Calculations on the (010) surface of Ca3Zn [Pnma] (14.9 Å film) with r2SCAN yield an electronic density of states near the Fermi level (within about 0.2 eV) of 1.020 states/eV per atom.

Calculations on the (11-20) surface of HfTiN [P3m1] (9.3 Å film) with HSE06 yield an electronic density of states near the Fermi level (within about 0.2 eV) of 0.439 states/eV per atom.

Calculations on the (001) facet of orthorhombic MnFeB3 [Cmcm] (8.8 Å slab) with HSE06 yield an electronic density of states near the Fermi level (within about 0.2 eV) of 0.215 states/eV per atom, a spin polarization around the Fermi energy of -0.42 % and a maximum local spin moment of 3.411 Bohr magnetons.

Calculations on the (11-20) facet of trigonal BaLaPd2Sb2 [P-3m1] (6.8 Å slab) with r2SCAN yield an electronic density of states near the Fermi level (within about 0.2 eV) of 0.818 states/eV per atom.

Calculations on the (100) surface of SrIr2In2 [I4/mmm] (6.7 Å film) with HSE06 yield an electronic density of states near the Fermi level (within about 0.2 eV) of 0.322 states/eV per atom.

With r2SCAN, we obtain for the (100) facet of tetragonal Ta4Ru [I4/m] (7.2 Å slab) an electronic density of states near the Fermi level (within about 0.2 eV) of 0.778 states/eV per atom.

Calculations on cubic ScPtPdIn [F-43m] with TM yield an electronic density of states near the Fermi level (within about 0.2 eV) of 0.473 states/eV per atom and a mean Fermi velocity ⟨vF⟩ of 6.656 10⁵ m/s.

Calculations on Hf2AlC MAX phase [P63/mmc] with vdW-DF3-opt2 yield an electronic density of states near the Fermi level (within about 0.2 eV) of 0.309 states/eV per atom.

Calculations on tetragonal PuPt2Si2 [P4/nmm] with HSE06 (remark: not the ground state) yield an electronic density of states near the Fermi level (within about 0.2 eV) of 0.373 states/eV per atom, a spin polarization around the Fermi energy of -2.15 % and a maximum local spin moment of 4.929 Bohr magnetons.

Calculations on trigonal CoAg2Cu3 [P-3m1] with r2SCAN yield an electronic density of states near the Fermi level (within about 0.2 eV) of 0.412 states/eV per atom, a spin polarization around the Fermi energy of -34.77 %, a Voigt–Reuss–Hill shear modulus of 43.81 GPa, a Hill-averaged Young's modulus of 118.9 GPa, a c11 of 227.8 GPa and a c12 of 113.1 GPa.

With PBEsol, we obtain for the (010) facet of orthorhombic CsKPt2O4 [Amm2] (12.7 Å slab) an electronic density of states near the Fermi level (within about 0.2 eV) of 0.531 states/eV per atom.

With HSE06, we obtain for the (100) facet of monoclinic NbPd [C2/m] (9.1 Å slab) an electronic density of states near the Fermi level (within about 0.2 eV) of 0.725 states/eV per atom.

With PBEsol, we obtain for the (11-20) facet of rhombohedral Co4Pt2Cu [R-3m] (5.2 Å slab) an electronic density of states near the Fermi level (within about 0.2 eV) of 1.146 states/eV per atom, a spin polarization around the Fermi energy of -61.68 % and a maximum local spin moment of 1.961 Bohr magnetons.

Calculations on the (10-10) facet of rhombohedral MgScS2 [R-3m] (10.4 Å slab) with PBEsol yield an electronic density of states near the Fermi level (within about 0.2 eV) of 0.317 states/eV per atom.

With r2SCAN+SOC, we obtain for the (11-20) facet of hexagonal V4N2PAs [P-6m2] (4.5 Å slab) an electronic density of states near the Fermi level (within about 0.2 eV) of 0.681 states/eV per atom.

With optB88-vdW, we obtain for the (110) facet of orthorhombic TaNbSi [Fmmm] (8.8 Å slab) an electronic density of states near the Fermi level (within about 0.2 eV) of 0.749 states/eV per atom.

Calculations on the (100) facet of tetragonal TaCo4Al3 [I4/mmm] (4.1 Å slab) with r2SCAN+rVV10 yield an electronic density of states near the Fermi level (within about 0.2 eV) of 0.519 states/eV per atom, a spin polarization around the Fermi energy of -36.28 % and a maximum local spin moment of 1.166 Bohr magnetons.

With r2SCAN, we obtain for the (11-20) facet of trigonal PdCuSn2 [P-3m1] (4.1 Å slab) (remark: doubtful) an electronic density of states near the Fermi level (within about 0.2 eV) of 0.419 states/eV per atom.

With rev-vdW-DF2, we obtain for monoclinic PtSeTe [P21/m] an electronic density of states near the Fermi level (within about 0.2 eV) of 0.348 states/eV per atom.

Calculations on tetragonal YCo2Ga2 [I4/mmm] with PBEsol+SOC yield an electronic density of states near the Fermi level (within about 0.2 eV) of 0.599 states/eV per atom.

With PBEsol, we obtain for the (111) facet of cubic Mn [Pm-3n] (4.1 Å slab) (remark: doubtful) an electronic density of states near the Fermi level (within about 0.2 eV) of 0.935 states/eV per atom, a spin polarization around the Fermi energy of 44.82 % and a maximum local spin moment of 3.300 Bohr magnetons.

With r2SCAN, we obtain for tetragonal Mg3Zn2Sn [P4/mmm] an electronic density of states near the Fermi level (within about 0.2 eV) of 0.351 states/eV per atom.

Calculations on a (110)-cut slab of Pd2AuBi (~9 Å thick) with HSE12s (remark: doubtful) yield an electronic density of states near the Fermi level (within about 0.2 eV) of 0.356 states/eV per atom.

Calculations on tetragonal Pt5Ni4 [I4/mmm] with r2SCAN yield an electronic density of states near the Fermi level (within about 0.2 eV) of 1.154 states/eV per atom, a spin polarization around the Fermi energy of -68.28 % and a maximum local spin moment of 0.971 Bohr magnetons.